Q: What does GGA-PBE give for the neutral tellurium vacancy (site 1 of 4) in TiMo3S4Te4 (space group P3m1) (36-atom cell, from the pure elements) (remark: doubtful: it includes the strain energy of another functional's geometry)?
A: The formation energy E_f is 0.19 eV.

Q: What does LDA give for the magnesium silicon phosphide(010) surface (space group Pna2_1) (12.1 Å film) (remark: doubtful: it includes the strain energy of another functional's geometry)?
A: The γ_surf is 0.87 J/m2.

Q: What does MACE-MPA-0 (machine-learned potential) give for the BaAg2TiSe4(010) surface (space group I222) (11.2 Å film)?
A: The γ_surf is 0.15 J/m2.

Task: estimate the r²SCAN result for the (001) surface of diamond cubic Si (space group Fd-3m) (13.6 Å film, hydrogen-capped) (remark: doubtful: it includes the strain energy of another functional's geometry).
Answer: excess energy per unit surface area vs. the bulk and free H2 molecules 0.524 J/m2

Task: estimate the GGA-PBEsol result for the CdHgTe2(11-20) surface (space group R3m) (4.6 Å film).
Answer: mean nearest-neighbour distance 2.743 Å, slab thickness between the outermost nuclei 2.837 Å and min. internuclear distance 2.742 Å

Task: estimate the PET-OMAD-S (machine-learned potential) result for the K2HCl(11-20) surface (space group R-3m) (8.6 Å film).
Answer: γ_surf 0.26 J/m2

Q: What does HSE06@PBE give for a thin film exposing the (100) face of SrZnPF (about 8 Å thick, with Cd for the outermost Zn)?
A: The electron affinity χ is 2.91 eV.

Task: estimate the LDA result for PtSeTe (space group P3m1).
Answer: average DOS within approximately ±0.2 eV of the Fermi level 0.336 states/eV per atom

Q: What does GGA-PBE give for the FeNiB2(010) surface (space group Amm2) (5.8 Å film)?
A: The work function φ is 4.68 eV.

Q: What does PBE+D3 give for a neutral Li interstitial in Al2PAs (space group R3m) (28-atom cell)?
A: The calculated largest gap near EF is 1.364 eV and the calculated energy of the lowest unoccupied state relative to the highest occupied state is 0.000 eV.

Task: estimate the PBE0 result for SnBiSbTe4 (space group R3m).
Answer: calculated Eg 1.07 eV

Task: estimate the GGA-PBEsol result for Ga3P2As (space group Imm2).
Answer: formation energy -0.37 eV atom⁻¹

Q: What does PET-OMat-S+D3(BJ) (machine-learned potential) give for Li3AlGa2S6 (space group C2)?
A: The mean atomic volume is 18.6 Å³/atom.

Task: estimate the r²SCAN result for InAl2GaAs3Sb (space group P1).
Answer: a-axis lattice constant 7.235 Å, cell length b 8.340 Å and c-axis length 8.348 Å

Q: What does GGA-PBE give for Sn2TiSiO8 (space group Pm)?
A: The ρ is 5.572 g/cc, the mean nearest-neighbour distance is 1.930 Å, the a-axis lattice constant is 4.612 Å, the cell length b is 3.050 Å, the c-axis length is 9.352 Å and the ∠(a, c) of the conventional cell is 90.87 deg.

Q: What does GGA-PBEsol give for Zr3Ta2C5 (space group C2/m)?
A: The average DOS within approximately ±0.4 eV of the Fermi level is 0.278 states/eV per atom.